Simulation summary

* Au2RbKCs2P2 in Pm, no. 6, at 8 GPa: SevenNet-l3i5 (machine-learned potential) lowest optical phonon at the zone centre (negative if imaginary) 57.46 cm⁻¹
* Ga2AlAu3O6 in C2/m, no. 12, on the lattice of Ag3AlGa2O6: MACE-MPA-0 (machine-learned potential) lowest optical phonon at the zone centre (negative if imaginary) 77.60 cm⁻¹
* ZnMg3S2Te2 in Pmm2, no. 25: PET-MAD-S 1.6 (machine-learned potential) lowest optical phonon at the zone centre (negative if imaginary) 44.98 cm⁻¹
* CuCo2Ti3 in P4/mmm, no. 123, +3% biaxial strain in the (001) plane: PET-OMat-S (machine-learned potential) lowest optical phonon at the zone centre (negative if imaginary) 78.84 cm⁻¹